formula  system  theory  remark  Al incorporation energy with corundum as the source and monoclinic HfO₂ as the sink [eV per Al]  ΔE_vac(doped) − ΔE_vac(undoped), both taken as the originally higher-E_vac face minus the originally lower one [eV]
unsupported 6-cation-layer (010) slab cleaved from ferroelectric o-HfO₂ (Pca21)  polar axis c, 2×1 cell, bare, doped with 2 Al for Hf and 1 O vacancy per 53 Å² cell, dopants in the second cation layer at the face with the higher vacuum level before doping  r2SCAN+rVV10  not checked against measurements  0.526  -0.39